Computed values

CF₃C(O)O(ads) → CF₂C(O)O(ads) + F(ads) on the Ir(100) surface; rev-vdW-DF2 (remark: this method missed its lab check); forward barrier Ea,fwd, referenced to the adsorbed reactant: 1.29 eV
a-In–Ga–Zn–O with cation ratio In:Ga:Zn = 4:1:1, O atom (bonded to 4 In; to 3 In without the defect; 2.77 Å from the defect) at an O vacancy holding one H (charge -1; as H on metal; the missing O was bonded to 4 In; nearest metals In at 1.9 Å, In at 1.9 Å, In at 2.2 Å, In at 2.7 Å and In at 3.9 Å); DFT-r2SCAN (remark: not checked against measurements; a learned potential made the glass; it may ionize in a larger cell; metals trap two of the electrons, and in HSE06 such forms are almost never as stable as charge +1; without the cell's charged background, about 0.2 eV higher per unit of positive charge; with the core hole its sign may differ); initial-state ΔBE(O 1s) vs. the O mean in the defect-free film: -0.09 eV; initial-state O 1s core-level shift (CLS) from the same atom's binding energy in the pristine structure: -0.18 eV
Ge monovacancy in the vicinity of the Si₀.₇₅Ge₀.₂₅(110)/SiO₂ interface with Si₀.₇₅Ge₀.₂₅ epitaxially strained to Si, 8.7 Å into Si₀.₇₅Ge₀.₂₅ from interface no. 1, site having 2 Ge and 2 Si atoms as bonding partners; DFT-HSE06 (remark: one site in one model; this method missed its lab check); ε(0/-1) − E_VBM, Si₀.₇₅Ge₀.₂₅: 0.49 eV; trap level (0/-1) below EC of Si₀.₇₅Ge₀.₂₅: 0.41 eV; (0/-1) charge transition level above the VBM of amorphous SiO₂: 4.32 eV; energy from the 0/-1 transition level up to the amorphous SiO₂ CBM: 3.16 eV; ε(-1/-2) − E_VBM, Si₀.₇₅Ge₀.₂₅: 0.84 eV; trap level (-1/-2) below EC of Si₀.₇₅Ge₀.₂₅: 0.06 eV
a-In-Ga-Zn-O (In:Ga:Zn = 3:2:1) containing an F_i defect; DD-PBE0 (remark: a learned potential made the glass; not checked against measurements; a lower hop is often missed; one hop doesn't show how mobile it is); standard deviation over sites of the lowest single-hop barrier for F migration, charge -1: 0.34 eV